Calculated properties

When the (11-20) surface of NiAs-type CrTe (space group P63/mmc) (8.1 Å film) is calculated with hybrid DFT (HSE06), the magnetic moment per atom is 2.00 μB/atom.

When a Si2GeN4(010) slab (space group P21/m, #11) (slab thickness = 5.9 Å) is calculated with PET-MAD-S 1.6+D3(BJ) (machine-learned potential), the surface energy γ is 2.85 J m⁻².